Computed values

Task: estimate the r²SCAN+rVV10 result for a short-circuited VN(001)/PbTiO3(001)/VN(001) heterostructure with PbTiO3 in the tetragonal P4mm phase (16 cation planes thick, ending in TiO2 below and PbO above, rock-salt VN strained to fit the film, abrupt single-domain model, polarized toward the top interface, at the interface that the polarization points toward) (remark: not checked against measurements; the electrode is strained by up to 5.3%).
Answer: interfacial Pb–V contact density (Pb in the film, V in the electrode) 6.6 per nm², closest Pb(film)···V(electrode) contact 2.90 Å and average length of interfacial contacts between Pb atoms of the film and V atoms of the electrode 2.90 Å